DFT results

compound	space group	system	method	density of states within about 0.4 eV of the Fermi level [states/eV per atom]
V3WB8	P6/mmm	-	r2SCAN-L	0.439
Ta4SiC2	Cmcm	neutral Ta vacancy (4-fold site), periodic cell with 42 atoms	DFT-HSE06	0.278